crystal; symmetry; method; calculated nonpolar reference bandgap [eV]
Pb₃Zr₂TiO₉; Cm, no. 8; r2SCAN meta-GGA; 1.96
AlSbO₄; I4₁md, no. 109; r2SCAN meta-GGA; 1.94
YBiO₃; R3c, no. 161; r2SCAN meta-GGA; 1.90
Y3AlO6; Cmc21; r2SCAN meta-GGA; 3.68
Sr2ScGaO5; Ima2; r2SCAN meta-GGA; 3.36
Li₂ZrTeO₆; R3, no. 146; r2SCAN meta-GGA; 3.69
Na2NiO2; Cmc21; r²SCAN+U; 2.29
Ba₅As₂OSe; Cmc2₁, no. 36; r²SCAN+rVV10; 0.85